DFT results

clean Ru(0001) surface, surface Ru atom (bonded to 9 Ru, and to 2 C and N of the adsorbate; 0.1 Å below the adsorbate-free surface's top heavy atom) beside intact adsorbed benzotriazole, adsorbed at a surface density of 0.99 × 10¹⁴ per cm² by r2SCAN on r2SCAN+rVV10 geometries → ground-state q$_{Bader}$(Ru) 0.10 e, Q$_{Bader}$ of Ru (final state, incl. core-hole charge) -0.20 e
clean (110)-oriented RuAl surface, surface Ru atom (bonded to 6 Al and 4 Ru, and to 2 C of the adsorbate; 0.2 Å above the adsorbate-free surface's top heavy atom) beside intact adsorbed tricarbonyl(1,3-cyclohexadiene)ruthenium, adsorbed at a surface density of 1.00 × 10¹⁴ per cm² by r2SCAN on r2SCAN+rVV10 geometries → ground-state q$_{Bader}$(Ru) -1.00 e, Q$_{Bader}$ of Ru (final state, incl. core-hole charge) -0.99 e